Calculated properties

| formula | method | remark | result |
|---|---|---|---|
| Nb_Mo+F_S complex, two substituents on neighbouring sites, in isolated free-standing monolayer 2H-MoS2 | rev-vdW-DF2 | - | most stable charge with Fermi level in mid gap 0.00 e |
| an adatom of Ni on free-standing monolayer WSe2 (2H) under 2% biaxial compression | DFT-HSE06 | - | most stable charge with Fermi level in mid gap 0.00 e; highest stable charge 1 e; lowest stable charge 0.00 e |
| CH on S's site in free-standing monolayer 1T-ZrS2 | r2SCAN+rVV10 | - | most stable charge with Fermi level in mid gap -1 e |
| Nb_W+F_S complex, two substituents on neighbouring sites, in isolated free-standing monolayer 2H-WS2 | dielectric-dependent range-separated hybrid r2SCAN | a charge is only barely stable | most stable charge with Fermi level in mid gap 0.00 e; highest stable charge 1 e; lowest stable charge -1 e |
| free-standing monolayer h-BN hosting Bi at one B site beside one missing N atom | DFT-HSE06 | - | most stable charge with Fermi level in mid gap 0.00 e; highest stable charge 1 e; lowest stable charge -1 e |
| Co_Pd point defect in a free-standing Cairo-pentagonal PdS2 monolayer | DFT-HSE06 | - | most stable charge with Fermi level in mid gap 0.00 e; only stable charge 0.00 e |
| H_i (within the layer) in free-standing single-layer GaS | rev-vdW-DF2 | - | most stable charge with Fermi level in mid gap 1 e |
| Al on Ge's site in free-standing monolayer GeS (puckered) | dielectric-dependent range-separated hybrid r2SCAN | - | most stable charge with Fermi level in mid gap 0.00 e; highest stable charge 1 e; lowest stable charge -1 e |
| an adatom of Pt on free-standing monolayer 1T-PtS2 | dielectric-dependent range-separated hybrid r2SCAN | - | most stable charge with Fermi level in mid gap 0.00 e; highest stable charge 1 e; lowest stable charge -1 e |